Calculated properties

According to G0W0@ωB97X-D3(BJ)//ωB97X-D3(BJ), gaseous InMe2(Me-amd) (name: (N,N'-dimethylacetamidinato)dimethylindium) (remark: not checked against measurements) has a binding energy of occupied level 8 (counted from the highest, with levels of like energy grouped) of 13.6 eV, a binding energy of occupied level 9 (counted from the highest, with levels of like energy grouped) of 13.9 eV, a binding energy of occupied level 10 (counted from the highest, with levels of like energy grouped) of 14.4 eV, a binding energy of occupied level 11 (counted from the highest, with levels of like energy grouped) of 14.7 eV, a binding energy of occupied level 12 (counted from the highest, with levels of like energy grouped) of 15.6 eV and a binding energy of occupied level 13 (counted from the highest, with levels of like energy grouped) of 16.1 eV. According to G0W0@ωB97X-D3(BJ)//ωB97X-D3(BJ), gaseous SnCl3(OSiMe3) (name: trichloro(trimethylsiloxo)tin) (remark: not checked against measurements) has a binding energy of occupied level 8 (counted from the highest, with levels of like energy grouped) of 14.4 eV, a binding energy of occupied level 9 (counted from the highest, with levels of like energy grouped) of 14.7 eV, a binding energy of occupied level 10 (counted from the highest, with levels of like energy grouped) of 14.9 eV, a binding energy of occupied level 11 (counted from the highest, with levels of like energy grouped) of 16.1 eV, a binding energy of occupied level 12 (counted from the highest, with levels of like energy grouped) of 17.8 eV and a binding energy of occupied level 13 (counted from the highest, with levels of like energy grouped) of 22.3 eV. According to G0W0@ωB97X-D3(BJ)//ωB97X-D3(BJ), gaseous TeH(NEtMe) (name: (ethylmethylamido)hydridotellurium) (remark: not checked against measurements) has a binding energy of occupied level 8 (counted from the highest, with levels of like energy grouped) of 14.7 eV, a binding energy of occupied level 9 (counted from the highest, with levels of like energy grouped) of 15.2 eV, a binding energy of occupied level 10 (counted from the highest, with levels of like energy grouped) of 15.7 eV, a binding energy of occupied level 11 (counted from the highest, with levels of like energy grouped) of 16.0 eV, a binding energy of occupied level 12 (counted from the highest, with levels of like energy grouped) of 18.7 eV and a binding energy of occupied level 13 (counted from the highest, with levels of like energy grouped) of 20.7 eV. At the G0W0@ωB97X-D3(BJ)//ωB97X-D3(BJ) level, gaseous In(OMe)3 (name: trimethoxoindium) (remark: not checked against measurements) shows a binding energy of occupied level 8 (counted from the highest, with levels of like energy grouped) of 16.2 eV, a binding energy of occupied level 9 (counted from the highest, with levels of like energy grouped) of 21.7 eV, a binding energy of occupied level 10 (counted from the highest, with levels of like energy grouped) of 25.1 eV and a binding energy of occupied level 11 (counted from the highest, with levels of like energy grouped) of 30.2 eV. At the G0W0@ωB97X-D3(BJ)//ωB97X-D3(BJ) level, gaseous ZnMe(NSi2H6) (name: (disilylamido)(methyl)zinc) (remark: not checked against measurements) shows a binding energy of occupied level 8 (counted from the highest, with levels of like energy grouped) of 13.8 eV, a binding energy of occupied level 9 (counted from the highest, with levels of like energy grouped) of 14.0 eV, a binding energy of occupied level 10 (counted from the highest, with levels of like energy grouped) of 16.4 eV, a binding energy of occupied level 11 (counted from the highest, with levels of like energy grouped) of 17.2 eV, a binding energy of occupied level 12 (counted from the highest, with levels of like energy grouped) of 17.3 eV and a binding energy of occupied level 13 (counted from the highest, with levels of like energy grouped) of 17.6 eV. At the G0W0@ωB97X-D3(BJ)//ωB97X-D3(BJ) level, gaseous SiHBr2I (name: dibromoiodosilane) (remark: not checked against measurements) shows a binding energy of occupied level 8 (counted from the highest, with levels of like energy grouped) of 21.7 eV, a binding energy of occupied level 9 (counted from the highest, with levels of like energy grouped) of 24.5 eV and a binding energy of occupied level 10 (counted from the highest, with levels of like energy grouped) of 25.2 eV. At the G0W0@ωB97X-D3(BJ)//ωB97X-D3(BJ) level, gaseous InHMeCl (name: chlorohydrido(methyl)indium) (remark: not checked against measurements) shows a binding energy of occupied level 8 (counted from the highest, with levels of like energy grouped) of 23.6 eV, a binding energy of occupied level 9 (counted from the highest, with levels of like energy grouped) of 25.1 eV and a binding energy of occupied level 10 (counted from the highest, with levels of like energy grouped) of 25.3 eV. According to G0W0@ωB97X-D3(BJ)//ωB97X-D3(BJ), gaseous AlMe(OMe)2 (name: dimethoxo(methyl)aluminium) (remark: not checked against measurements) has a binding energy of occupied level 8 (counted from the highest, with levels of like energy grouped) of 15.4 eV, a binding energy of occupied level 9 (counted from the highest, with levels of like energy grouped) of 15.8 eV, a binding energy of occupied level 10 (counted from the highest, with levels of like energy grouped) of 16.5 eV, a binding energy of occupied level 11 (counted from the highest, with levels of like energy grouped) of 22.0 eV, a binding energy of occupied level 12 (counted from the highest, with levels of like energy grouped) of 22.2 eV and a binding energy of occupied level 13 (counted from the highest, with levels of like energy grouped) of 30.4 eV.